Computed values

[DFT (r2SCAN)] molybdenum (Mo) (Im-3m, cubic), complex of an interstitial O atom and a substitutional P_Mo defect, 108-atom host supercell, defects separated by 1.81 Å, no host atom adjacent to both, 5 molybdenum atoms next to the oxygen: off-center displacement of P = 0.63 angstrom